Calculated properties

We ran LDA on ordered Na₀.₅Li₀.₅AgSe (P4mm) and found that its formation energy from the elements is -0.60 eV/atom.
When Hf3ZrO8 (Pm-3m) is calculated with MACE-MPA-0 (machine-learned potential), the formation energy from the elements is -3.61 eV/atom.
When AgCuNiIn (F-43m) is calculated with PET-OMat-S (machine-learned potential), the formation energy from the elements is 0.07 eV/atom.
We ran PBEsol on BiCuK₂I₆ (Fm-3m) and found that its formation energy from the elements is -0.91 eV/atom.